Computed values

Task: estimate the r2SCAN+rVV10 result for the reaction BH2* → BH* + H* (decomposition of an adsorbed fragment; the group's H moves to a surface Si atom that is three or more bonds from its site, and its B atom bonds to a surface Si atom that is two bonds from its site) at the two atoms of one dimer (Si-BH2 and Si-H) on otherwise clean Si(001)-2×1, strained by +1.5% in its plane (2.44 nm² cell) (remark: a bare dimer is flat rather than buckled in some state; on this stretched face a flat dimer may be lower; other bonds change too; the surface rearranged as it relaxed).
Answer: new H-Si bond length in the product 1.49 Å and new B-Si bond length in the product 2.00 Å